First-principles data

r²SCAN on r²SCAN+rVV10 geometries run on hydroxylated m-HfO2(-111) with terminal and bridging OH coverages of 2.3 and 2.3 nm⁻², Hf atom (in C2H6HfO2; bonded to 2 O, and to 3 O of the surface) of the adsorbed product of the step O-H* + O-Hf(OMe)3* → (O)2Hf(OMe)2* + MeOH (earlier: Hf(OMe)4 monomer binds at O-H and loses OMe as MeOH), adsorption density 0.76 nm⁻² (remark: the product may have lower forms) finished: Q_Bader of Hf (ground state) = 2.54 e, final-state Bader charge of Hf, including the core-hole charge = 2.68 e, Bader electrons gained by the adsorbate upon core-hole creation (overestimates the charge transfer) = 0.54